Calculated properties

Calculations on one argon atom captured by a single vacancy in Cu [Fm-3m, #225] (p(Ar) = 1 bar, vacancies in thermal equilibrium, compound formation neglected) with RPBE on rescaled r2SCAN geometries (remark: not checked against measurements) yield a log₁₀ solubility of Ar (Ar/host atomic ratio) at 100 °C of -85.2, a log₁₀ solubility of Ar (Ar/host atomic ratio) at 400 °C of -50.0 and a log₁₀ solubility of Ar (Ar/host atomic ratio) at 800 °C of -33.7. Calculations on interstitial Ar in Rh [Fm-3m] (under 1 bar of Ar, if no compound forms) with r2SCAN (remark: not checked against measurements; the small cell strains the interstitial, raising its energy) yield a log₁₀ solubility of Ar (Ar/host atomic ratio) at 100 °C of -175.2, a log₁₀ solubility of Ar (Ar/host atomic ratio) at 400 °C of -100.3 and a log₁₀ solubility of Ar (Ar/host atomic ratio) at 800 °C of -65.5. With PBEsol on rescaled r2SCAN geometries, we obtain for an Ar_{i} center in NiAl [Pm-3m, #221] (argon pressure of 1 bar, provided no compound is formed) (remark: not checked against measurements; the small cell strains the interstitial, raising its energy) a log₁₀ solubility of Ar (Ar/host atomic ratio) at 100 °C of -154.0, a log₁₀ solubility of Ar (Ar/host atomic ratio) at 400 °C of -88.2 and a log₁₀ solubility of Ar (Ar/host atomic ratio) at 800 °C of -57.6.